Calculated properties

r2SCAN+rVV10 run on fluorine-terminated (101) surface of α-cristobalite SiO2 with 4.9 F atoms/nm², Al atom (bonded to 2 C and Cl, and to F of the surface) of intact adsorbed AlMe2Cl, areal coverage of 0.61 per square nanometer finished: bonded Al–C distance = 1.94 angstrom, bonded Al–Cl distance = 2.15 angstrom, distance from adsorbate Al to the bonded surface F atom = 2.12 angstrom, height along the surface normal, measured from the adsorbate-free slab's topmost heavy atom = 1.4 angstrom